Simulation summary

| compound | system | functional | remark | result |
|---|---|---|---|---|
| clean Ru(0001) | reaction Ru(tmm)(CO)3 → C7H5O3Ru* + H* (by C-H scission; Ru(tmm)(CO)3 = tricarbonyl(trimethylenemethane)ruthenium), 1.01 nm² periodic slab model | RPBE//r2SCAN+rVV10 | not checked against measurements | reaction energy with the products still adsorbed, referenced to the separated reactants -1.01 eV |
| reaction Mo((CH3)3CN)2Cl2* + H* → Mo((CH3)3CN)2Cl* + HCl* on Mo(110) | - | r2SCAN+rVV10//rev-vdW-DF2 | this method puts whole depositions too far uphill | reaction energy relative to isolated adsorbed species, without coadsorbate interactions 2.50 eV |
| amorphous SiO2 surface with an OH density of 4.1 nm⁻² | reaction O-H* + Zr(NMe2)4 → O-Zr(NMe2)3* + HNMe2 (Zr(NMe2)4 = tetrakis(dimethylamido)zirconium) at a full inhibitor layer of acetic acid (bound by AcOH + OH* → C2H3O2* + H2O; 3.4 per nm²), less one molecule per cell,, 1.45 nm² periodic slab model | HSE06-D3(BJ)//r2SCAN+rVV10 | not checked against measurements; one patch of a glass that a learned potential made; the slab has a lower form | reaction energy with the products still adsorbed, referenced to the separated reactants -2.30 eV; ΔE_rxn (separated reactants → separated products) -1.53 eV |
| F/Si(100)-(2×1) with F-Si-Si-F dimers | etch step (*Si)2(*SiF)SiF + HF(g) → (*Si)(*SiF)SiF2 + *SiH (HF breaking the Si-Si back bond; doped with P; P in place of a subsurface Si, two bonds from the site), lateral cell size: 1.18 nm² | rev-vdW-DF2//r2SCAN+rVV10 | not checked against measurements; a state is metallic, and so sensitive to the k-mesh; for very heavy doping, and the dopant's effect is uncertain by about 0.1 eV | ΔE (separated reactants → product) -0.50 eV |